We ran r²SCAN on an O vacancy near the interface of HfO<sub>2</sub>/SiO<sub>2</sub> on the (001) surface of Si (2.1 Å into the amorphous SiO2 from interface 2, the first interface of SiO2 with HfO2, at a site bonded to 2 Si) (remark: one site in one model; one charge is only metastable; includes a wider rearrangement of the stack; not converged with the cell's size; the same calculation in HSE06 missed its lab check) and found that its (+2/+1) charge transition level above the Si VBM is -0.06 eV and its (+1/0) charge transition level above the Si VBM is -0.93 eV.